Simulation summary

Formula  Symmetry  Case  Theory  Remark  Result
Rb₃K₃Hg₃Te₂Se  Imm2, no. 44  -  DFT-PBEsol  -  highest zone-center phonon frequency of the computed cell 114.8 cm-1; E_mix (ref. RbKHgTe and RbKHgSe, both F-43m) -2.367 meV per atom
SrLaIr  Cmcm, no. 63  -  MACE-MPA-0 (machine-learned potential)  -  compression modulus 42 GPa
Zr₂TiSn  P4/mmm, no. 123  -  SCAN+rVV10  -  E_f -0.41 eV per atom
Na5Ge2  R-3m  -  DFT-PBEsol  -  atomic volume 23.5 Å³/atom
LuCN₂F  Cmcm, no. 63  -  PET-OMAD-S (machine-learned potential)  doubtful: it relaxed to a cell whose proportions differ from the given one's by over 8%  compression modulus 62 GPa
half-Heusler VNiSb  -  P = 2.5 GPa  DFT (LDA)  -  magnetic moment 0.63 Bohr magnetons per atom
Zn₃Y₂Mn  P4/mmm, no. 123  -  HISS  -  theoretical bandgap 0.00 eV
TiNiGe  Pnma, no. 62  ε_[010] = +1%, uniaxial  MACE-MPA-0 (machine-learned potential)  -  energy difference ΔE with respect to the unstrained lattice 0.596 meV per atom; uniaxial stress (+ tensile, − compressive) 1.345 GPa
PtAu₂  I4/mmm, no. 139  -  PET-MAD-S 1.6 (machine-learned potential)  -  E_f 0.04 eV per atom
Nb₂Si  I4/mcm, no. 140  -  r²SCAN+SOC  -  DOS near EF (about ±0.2 eV) 0.626 states/eV per atom
Be₂SnZn₂S₅  Imm2, no. 44  -  DFT-PBEsol  -  minimum optical phonon frequency ω_min at the Γ point (imaginary modes negative) 24.62 cm-1
KBaAs  P63/mmc  -  PET-OMat-S (machine-learned potential)  -  Voigt–Reuss–Hill shear modulus 13.58 GPa; polycrystalline Young's modulus (Hill) 34.53 GPa; elastic stiffness constant C11 43.45 GPa; elastic stiffness constant C12 26.73 GPa; elastic stiffness constant C13 12.28 GPa; elastic stiffness constant C33 39.88 GPa
YLuSbTe  C2/m, no. 12  -  optB88-vdW  doubtful: it includes the strain energy of another functional's geometry  E_mix (ref. Y₂SbTe and Lu₂SbTe, both R-3m) 0.235 meV per atom
Ba₂GaSbO₆  Fm-3m, no. 225  -  DFT-HSE06  without LO-TO splitting  ω_max(Γ) 743 cm-1
LaHCl₂  P6₃/mmc, no. 194  -  TM  doubtful: it includes the strain energy of another functional's geometry  E_f -1.98 eV per atom
CaBiO₂I  I4mm, no. 107  -  MACE-MPA-0 (machine-learned potential)  without LO-TO splitting  ω_max(Γ) 435 cm-1